Computed values

Q: What does optB86b-vdW give for orthorhombic PtPdSiGe (Pmc21) (superlattice with a 1 + 1 repeat) (remark: doubtful: it includes the strain energy of another functional's geometry)?
A: The E_form is -0.52 eV atom⁻¹.

Q: What does DFT-PBEsol give for orthorhombic Mo2PtAg (Pmm2) (remark: doubtful: it includes the strain energy of another functional's geometry)?
A: The E_form is 0.10 eV atom⁻¹.

Q: What does PET-MAD-S 1.6 (machine-learned potential) give for trigonal InGa2PSb2 (P3m1)?
A: The E_form is -0.28 eV atom⁻¹.

Task: estimate the PBE+D3(BJ) result for trigonal SnSTe (P3m1).
Answer: E_form -0.25 eV atom⁻¹